initially bare Mo(110), after adsorbing 7.2 N per nm², reaction NH3(g) → N(surface) + 3/2 H2(g), 0.84 nm² cell by rev-vdW-DF2//r2SCAN+rVV10 (remark: r2SCAN+rVV10 missed its lab check) => mean energy of reaction for building up this coverage from zero -0.93 eV
initially bare bixbyite In2O3(111), after adsorbing 10.1 HCl per nm², reaction HCl(g) → HCl(surface, split or whole), 1.78 nm² cell by HSE06//r2SCAN+rVV10 (remark: not checked against measurements; a rebuilt layer, which a real surface needn't reach) => mean energy of reaction for building up this coverage from zero -1.15 eV, mean reaction energy between 6.8 nm⁻² and this coverage -0.67 eV
F-adsorbed RuAl(110) (θ = 12.0 F/nm², initially adsorbate-free surface), reaction 1/2 F2(g) → F(surface), surface area of 1.00 nm² per cell by r2SCAN+rVV10 (remark: this method missed its lab check; a rebuilt layer, which a real surface needn't reach; r2SCAN+rVV10's magnetism here may be an artefact) => mean energy of reaction for building up this coverage from zero -4.31 eV, mean reaction energy between 8.0 nm⁻² and this coverage -4.43 eV
initially clean Al(110) after adsorption of 4.4 I atoms per nm², reaction 1/2 I2(g) → I(surface), surface area of 0.90 nm² per cell by rev-vdW-DF2//r2SCAN+rVV10 (remark: r2SCAN+rVV10 missed its lab check) => mean energy of reaction for building up this coverage from zero -1.61 eV, mean reaction energy between 2.2 nm⁻² and this coverage -1.61 eV
OH/H2O-terminated GaN(0001) (3:1, one ligand on every top Ga) after HCl adsorption at 5.7 nm⁻², reaction HCl(g) → HCl(surface, split or whole), surface area of 1.05 nm² per cell by rev-vdW-DF2//r2SCAN+rVV10 (remark: not checked against measurements; a rebuilt layer, which a real surface needn't reach; the polar slab has an unscreened field; the starting surface has a lower form) => mean energy of reaction for building up this coverage from zero -1.26 eV, mean reaction energy between 3.8 nm⁻² and this coverage -1.73 eV
Cl-passivated Si(111) slab, one Cl per top Si atom, with 3.5 Cl per square nanometre adsorbed on it, reaction 1/2 Cl2(g) → Cl(surface), surface area of 1.15 nm² per cell by RPA@PBEsol//r2SCAN+rVV10 (remark: r2SCAN+rVV10 missed its lab check on metals; a rebuilt layer, which a real surface needn't reach) => mean energy of reaction for building up this coverage from zero -0.66 eV
β-Si3N4(0001) (initially 6.0 F/nm² + 6.0 NH/nm²) after 2.7 (N → 3 F) exchanges per nm², reaction N(surface) + 3/2 F2(g) → 3 F(surface) + 1/2 N2(g), surface area of 1.50 nm² per cell by rev-vdW-DF2//r2SCAN+rVV10 (remark: not checked against measurements; a rebuilt layer, which a real surface needn't reach; this coverage is unstable against its neighbours, or a lower structure was missed) => mean energy of reaction for building up this coverage from zero -9.33 eV
amorphous HfO2 with 6.7 OH per nm², after replacing 5.0 OH per nm² by Br, reaction OH(surface) + 1/2 Br2(g) → Br(surface) + 1/2 O2(g) + 1/2 H2(g), 1.20 nm² cell by r2SCAN+rVV10 (remark: not checked against measurements; a rebuilt layer, which a real surface needn't reach; one patch of a glass that a learned potential made) => mean energy of reaction for building up this coverage from zero 1.69 eV
initially bare Si0.5Ge0.5(100), with buckled dimers (p(2×2)), after adsorbing 1.6 F per nm², reaction F(g) → F(surface), surface area of 1.23 nm² per cell by HSE06//r2SCAN+rVV10 (remark: r2SCAN+rVV10 missed its lab check on metals; one random arrangement of the alloy) => mean energy of reaction for building up this coverage from zero -5.28 eV
initially bare amorphous Al2O3 slab with 0.9 O/nm² removed and 2 F added in place of each, reaction O(surface) + 2 HF(g) → 2 F(surface) + H2O(g), surface area of 1.11 nm² per cell by HSE06//r2SCAN+rVV10 (remark: not checked against measurements; a rebuilt layer, which a real surface needn't reach; one patch of a glass that a learned potential made; the slab may be too thin) => mean energy of reaction for building up this coverage from zero -2.92 eV
restructured amorphous InGaZnO4 bearing OH groups, of which 0.9 per nm² have been replaced with bromine, reaction OH(surface) + 1/2 Br2(g) → Br(surface) + 1/2 O2(g) + 1/2 H2(g), surface area of 1.16 nm² per cell by rev-vdW-DF2//r2SCAN+rVV10 (remark: not checked against measurements; one patch of a glass that a learned potential made) => mean energy of reaction for building up this coverage from zero 0.88 eV
α-cristobalite SiO2(101) with 4.9 single silanols per nm², after adsorbing 1.2 HF per nm², reaction HF(g) → HF(surface, split or whole), 1.63 nm² cell by RPBE//r2SCAN+rVV10 (remark: not checked against measurements) => mean energy of reaction for building up this coverage from zero -0.80 eV, mean reaction energy between 0.6 nm⁻² and this coverage -0.80 eV
initially clean Ni(100) after adsorption of 12.5 S atoms per nm², reaction S(g) → S(surface), surface area of 0.96 nm² per cell by rev-vdW-DF2//r2SCAN+rVV10 (remark: r2SCAN+rVV10 missed its lab check; a rebuilt layer, which a real surface needn't reach; its electronic state is in doubt; this coverage is unstable against its neighbours, or a lower structure was missed) => mean energy of reaction for building up this coverage from zero -4.89 eV
hydroxylated wurtzite ZnO(0001), with 5.6 bridging OH per nm², after replacing 0.9 OH per nm² by Cl, reaction OH(surface) + HCl(g) → Cl(surface) + H2O(g), 1.08 nm² cell by rev-vdW-DF2//r2SCAN+rVV10 (remark: not checked against measurements; a rebuilt layer, which a real surface needn't reach; the polar slab has an unscreened field) => mean energy of reaction for building up this coverage from zero -1.12 eV
initially bare diamond(100), with symmetric dimers (2×1), after adsorbing 7.9 O per nm², reaction O(g) → O(surface), 1.01 nm² cell by r2SCAN+rVV10 (remark: this method missed its lab check on metals; a rebuilt layer, which a real surface needn't reach; r2SCAN+rVV10's magnetism here may be an artefact) => mean energy of reaction for building up this coverage from zero -5.70 eV
initially bare Cu(111), after adsorbing 4.6 I per nm², reaction 1/2 I2(g) → I(surface), 0.66 nm² cell by rev-vdW-DF2//r2SCAN+rVV10 (remark: r2SCAN+rVV10 missed its lab check) => mean energy of reaction for building up this coverage from zero -1.73 eV, mean reaction energy between 1.5 nm⁻² and this coverage -1.74 eV